| Compound | Space group | System | Method | Remark | Result |
|---|---|---|---|---|---|
| aniline adsorbed on hydroxylated β-Ga2O3(010), with 5.8 terminal OH and 5.8 bridging OH per nm² | - | coverage 0.73 per nm², intact | RPBE-D3//r2SCAN+rVV10 | not checked against measurements | adsorption energy E_ads (negative = exothermic) -1.04 eV |
| amorphous Si2N2O functionalized with NH2 at 1.7/nm², OH at 3.4/nm² and NH at 3.4/nm² | - | reaction O-H* + HfCp(NMe2)3 → O-Hf(C5H5)(NMe2)2* + HNMe2 (HfCp(NMe2)3 = (cyclopentadienyl)tris(dimethylamido)hafnium), 1.18 nm² cell, gas at 10 Pa | transition-state theory on optB88-vdW//r2SCAN+rVV10 | r2SCAN+rVV10 missed its lab check on sticking probabilities; its edge-sharing tetrahedra may be unusually reactive; one patch of a glass that a learned potential made; the slab has a lower form | Arrhenius activation energy at 250 °C, relative to the adsorbed state 0.04 eV; base-10 logarithm of the unimolecular rate constant from the adsorbed state in s⁻¹ at 250 °C 12.2; decadic logarithm of the reverse reaction rate constant, k in s⁻¹, at 250 °C 7.3; log10 of the reactive uptake coefficient at 250 °C 0.0 |
| surface reaction COOH_ads → COH_ads + O_ads on single-crystal Ru(10-15) | - | - | r2SCAN+rVV10//rev-vdW-DF2 | not checked against measurements | ΔE_rxn (species adsorbed separately) -0.69 eV |
| bulk solid CuCl2 | C2/m | etch reaction CuCl2(s) + CH4(g) → CuCl(CH3)(g) + HCl(g) | r2SCAN+rVV10 | - | overall reaction energy per atom removed 3.51 eV |
| zinc-blende AlAs | F-43m | Ba on Al's site | r2SCAN with HSE06 band edges | such peaks were too low in GaN; this method missed its lab check on levels | emission peak energy for radiative hole capture in charge state -1 0.99 eV |
| amorphous InGaZnO_x (In/Ga/Zn molar ratio 4/2/3) | - | O atom (neighbours Ga at 1.86 Å (which has 4 O), In at 2.10 Å (6 O), In at 2.11 Å (6 O)), defect-free, quenched sample 3, rearranged to a lower form, 1 eV broadening, energy scale calibrated to ZnO's measured peak | LAK with a full core hole on r2SCAN geometries | not checked against measurements; a learned potential made the glass | absolute height of the 1st of 3 peaks in the oxygen K-edge absorption spectrum 0.91 Mb; oxygen K-edge photoabsorption cross section at peak 2 of 3 0.70 Mb; O K-edge absorption cross section at the 3rd of 3 peaks 0.87 Mb |
| CH2CHNH2(a) → CHCHNH2(a) + H(a) on NiAl(110)-Al/Ni | - | - | harmonic transition-state theory on RPBE//rev-vdW-DF2 | - | log10(k1/s⁻¹), forward step, T = 200 °C 4.2; log10(k1/s⁻¹), forward step, T = 300 °C 5.6; log10(k1/s⁻¹), forward step, T = 400 °C 6.6; log10 of the reverse rate constant in s⁻¹ at 300 °C, per site at unit coverages 7.2; common logarithm of the reaction probability per molecule striking the surface from the gas at 300 °C -13.2 |
| solid Ir(C6H8)(C5H4Me) (C6H8 has SMILES C1=CCCC=C1) | - | molecular crystal, space group P21/c, 4 formula units per primitive cell | rev-vdW-DF2 | - | ρ_calc 2.431 g/cm³; lattice parameter along the unique axis 27.185 Å; Γ-point frequency of the lowest optical branch 18 cm^-1 |
| bare TiN (100) substrate | - | surface Ti atom (bonded to H and 5 N; 0.1 Å above the adsorbate-free surface's top heavy atom) beside reacted HBr (split into Br (on Ti) and H (on Ti)), coverage 0.86 per nm² | RPBE ΔSCF on r2SCAN+rVV10 geometries | its lab check passed, but had no case like this; its calibration, in a metal, may not carry over; other products may be lower | Ti 2p3/2 XPS peak position on a Fermi-referenced binding-energy scale calibrated with one measured line 454.94 eV |
| F-Si(100) surface (2×1, 1 F on each dimer atom) | - | etch step (*O)2(*SiF)SiF + F2(g) → (*O)2SiF2 + *SiF2 (F2 breaking the Si-Si dimer bond; O inserted in two of its back bonds), 1.18 nm² cell | r2SCAN+rVV10 | - | change in zero-point energy from the separated reactants to the product 0.10 eV |
| interstitial H near the interface of SiO2 on Si(110) | - | 7.7 Å into the Si from interface 1, bonded to 2 Si at charge +1, bonded to 1 Si at charge -1 | HSE06 | one site in one model; a metastable level; this method missed its lab check | vertical trap level ET − EV(Si) for charge +1 → 0 1.05 eV; Franck-Condon relaxation energy in charge state 0 after the vertical transition from +1 0.08 eV; vertical trap level ET − EV(Si) for charge 0 → +1 0.88 eV; Franck-Condon relaxation energy in charge state +1 after the vertical transition from 0 0.08 eV; ΔQ (+1/0) 1.3 amu^½ Å |
| amorphous In-Ga-Zn oxide (In:Ga:Zn = 3:1:1) | - | Ga atom (bonded to 4 O; 2.72 Å from the defect) at an O vacancy (charge +2; the missing O was bonded to 2 In, 1 Ga and 1 Zn; nearest metals Zn at 2.1 Å, In at 2.5 Å, In at 2.5 Å, Ga at 2.7 Å and In at 3.5 Å) | LAK on r2SCAN geometries | such values missed their lab check; a learned potential made the glass; includes a lasting rearrangement of the glass | C_Q(⁷¹Ga) 22.2 MHz |